| compound | symmetry | functional | computed Eg [eV] |
|---|---|---|---|
| CsAlGeO4 | Imm2 | r²SCAN | 4.56 |
| EuB5O7F3 | Cmc21 | HSE06 | 4.00 |